Ba-Sr-Au-Bi compound BaSrAuBi in F-43m, no. 216 by r²SCAN => theoretical density 7.68 g/cm^3, decomposition energy (negative if stable) 24 meV atom⁻¹, E_coh 3.38 eV/atom